Calculations on La4GeAsTe2 in P2/m with PET-MAD-S 1.6 (machine-learned potential) yield a lowest optical phonon frequency at Γ (imaginary shown as negative) of 58.84 cm^-1.

Calculations on HfBi in P213 with HSE12 yield a lowest optical phonon frequency at Γ (imaginary shown as negative) of 75.04 cm^-1.

With SevenNet-0 (machine-learned potential), we obtain for Ba2HfMoO6 in Fm-3m a lowest optical phonon frequency at Γ (imaginary shown as negative) of 86.86 cm^-1.

With PBEsol, we obtain for TiAgPtAl in I-4m2 a lowest optical phonon frequency at Γ (imaginary shown as negative) of 90.10 cm^-1.

Calculations on HfMo3Ti2N6 in P3m1 with MACE-MPA-0 (machine-learned potential) yield a lowest optical phonon frequency at Γ (imaginary shown as negative) of 64.72 cm^-1.

With SevenNet-0 (machine-learned potential), we obtain for Y3PdNiCuAl3 in P-6 a lowest optical phonon frequency at Γ (imaginary shown as negative) of 73.06 cm^-1.

With PBEsol, we obtain for ScHfFeGe2 in C2/m a lowest optical phonon frequency at Γ (imaginary shown as negative) of 72.98 cm^-1.

Calculations on Sc5Ag4Al in P4/mmm with LDA yield a lowest optical phonon frequency at Γ (imaginary shown as negative) of 55.81 cm^-1.

With PET-MAD-S 1.6+D3(BJ) (machine-learned potential), we obtain for Al4SeS3 in Cm a lowest optical phonon frequency at Γ (imaginary shown as negative) of 83.31 cm^-1.

Calculations on Sc2CuAl3 in P3m1 with HSE06 yield a lowest optical phonon frequency at Γ (imaginary shown as negative) of 132.1 cm^-1.

Calculations on Ba2IrCuIn4 in Amm2 with PET-MAD-S 1.6 (machine-learned potential) yield a lowest optical phonon frequency at Γ (imaginary shown as negative) of 56.74 cm^-1.

With HSE06+D3(BJ), we obtain for C6H2F4O2 in P21/c ((010) biaxial strain, ε = +2%) a lowest optical phonon frequency at Γ (imaginary shown as negative) of 33.84 cm^-1.